| formula | case | functional | remark | log10 of the forward rate constant from the adsorbed state (s⁻¹) at 400 °C |
|---|---|---|---|---|
| amorphous HfO2 with 6.7×10¹⁴ OH/cm² | reaction O-[C6H11]* + MoO2Cl2 → O-MoOCl2(O[C6H11])* at a full inhibitor layer of 3-hexyne (bound by hexyne + H* → C6H11*; 2.5 per nm²), less one molecule per cell,, supercell area 1.19 nm², p_gas = 10 Pa | transition-state theory on rev-vdW-DF2//r2SCAN+rVV10 | not checked against measurements; from a constrained structure, not a true saddle; one patch of a glass that a learned potential made; with estimated vibrations | 2.0 |